Ge5Si11 (P1), oxygen interstitial (O_{i}) | r²SCAN (remark: with the framework broken) | binding energy of one added O atom: 2.96 eV
DyPtBi (F-43m), interstitial O | r²SCAN (remark: 4f moments left out) | binding energy of one added O atom: 1.74 eV | volume that one added O atom takes up: 14.8 Å³ | change of the cell's net moment with one O atom added: 0.00 μB
Fe5Ga (Cmmm), oxygen interstitial (O_{i}) | r²SCAN | binding energy of one added O atom: 1.22 eV | volume that one added O atom takes up: 10.8 Å³ | change of the cell's net moment with one O atom added: 0.89 μB
MoNiP2 (P63/mmc), oxygen interstitial (O_{i}) | r²SCAN | binding energy of one added O atom: -0.36 eV | volume that one added O atom takes up: 7.3 Å³ | change of the cell's net moment with one O atom added: 0.00 μB
MgCdTe2 (P-4m2), interstitial O | r2SCAN+rVV10 | binding energy of one added O atom: 1.31 eV | volume that one added O atom takes up: 3.0 Å³ | change of the cell's net moment with one O atom added: 0.00 μB
HfN2Ti2 (Immm), oxygen interstitial (O_{i}) | GGA-PBEsol | binding energy of one added O atom: 4.36 eV | volume that one added O atom takes up: -1.1 Å³ | change of the cell's net moment with one O atom added: 0.00 μB
C2TiV2 (Immm), oxygen interstitial (O_{i}) | r²SCAN | binding energy of one added O atom: 4.21 eV | volume that one added O atom takes up: 0.4 Å³ | change of the cell's net moment with one O atom added: 0.00 μB
D03 CoFe3, oxygen interstitial (O_{i}) | r²SCAN (remark: with a doubt in its output) | binding energy of one added O atom: 0.54 eV
RbIr2Sb2 (I4/mmm), interstitial O | r2SCAN+rVV10 | binding energy of one added O atom: 2.12 eV | volume that one added O atom takes up: 16.7 Å³ | change of the cell's net moment with one O atom added: 0.00 μB
Al7CuSr2 (P-4m2), oxygen interstitial (O_{i}) | revTPSS | binding energy of one added O atom: 4.02 eV | volume that one added O atom takes up: 10.1 Å³ | change of the cell's net moment with one O atom added: 0.00 μB
N5Zr4 (C2/m), oxygen interstitial (O_{i}) | r²SCAN | binding energy of one added O atom: 2.72 eV | volume that one added O atom takes up: 4.7 Å³ | change of the cell's net moment with one O atom added: 0.00 μB
Hf3N (R-3c), oxygen interstitial (O_{i}) | r²SCAN | binding energy of one added O atom: 5.37 eV | volume that one added O atom takes up: 0.4 Å³ | change of the cell's net moment with one O atom added: 0.00 μB
Bi2PdZr6 (P-62m), oxygen interstitial (O_{i}) | r²SCAN | binding energy of one added O atom: 4.80 eV | volume that one added O atom takes up: 8.2 Å³ | change of the cell's net moment with one O atom added: 0.00 μB
IrN2 (P21/c), interstitial O | r²SCAN | binding energy of one added O atom: -3.63 eV | volume that one added O atom takes up: 11.2 Å³ | change of the cell's net moment with one O atom added: 0.00 μB
Hf2InNb (P4/mmm), oxygen interstitial (O_{i}) | r²SCAN | binding energy of one added O atom: 5.13 eV | volume that one added O atom takes up: 3.5 Å³ | change of the cell's net moment with one O atom added: 0.00 μB
Ge3SiTi4 (P21/m), oxygen interstitial (O_{i}) | GGA-PBEsol | binding energy of one added O atom: 1.83 eV | volume that one added O atom takes up: 9.2 Å³ | change of the cell's net moment with one O atom added: 0.00 μB
C3Ca4N2Ni3 (C2/m), oxygen interstitial (O_{i}) | r²SCAN | binding energy of one added O atom: 4.43 eV | volume that one added O atom takes up: 26.3 Å³ | change of the cell's net moment with one O atom added: 0.00 μB
Te4V (P4/mcc), oxygen interstitial (O_{i}) | r2SCAN+rVV10 | binding energy of one added O atom: 1.12 eV | volume that one added O atom takes up: 3.0 Å³ | change of the cell's net moment with one O atom added: 0.00 μB
Mg2Ga2O5 (Pbcm), interstitial O | r²SCAN | binding energy of one added O atom: -0.08 eV | volume that one added O atom takes up: 16.9 Å³ | change of the cell's net moment with one O atom added: 0.00 μB
CoCrO4 (Cmcm), oxygen self-interstitial (O_{i}) | r2SCAN+U | binding energy of one added O atom: -1.45 eV | volume that one added O atom takes up: 10.8 Å³ | change of the cell's net moment with one O atom added: 0.00 μB | size of the change of volume on adding one O atom: 10.8 Å³
alpha-SrSiO3 (C2/c), interstitial O | r²SCAN | binding energy of one added O atom: -1.21 eV | volume that one added O atom takes up: 9.6 Å³ | change of the cell's net moment with one O atom added: 0.00 μB
Mg2Pt6B (P4/mmm), interstitial O | r²SCAN (remark: with the framework broken) | binding energy of one added O atom: 1.12 eV
Nb6O21Sr7 (R-3), oxygen self-interstitial (O_{i}) | r²SCAN | binding energy of one added O atom: 2.85 eV | volume that one added O atom takes up: -2.4 Å³ | change of the cell's net moment with one O atom added: 0.00 μB
In2Sc3Te6 (C2/m), oxygen interstitial (O_{i}) | r2SCAN+rVV10 | binding energy of one added O atom: 2.53 eV | volume that one added O atom takes up: 6.3 Å³ | change of the cell's net moment with one O atom added: 0.00 μB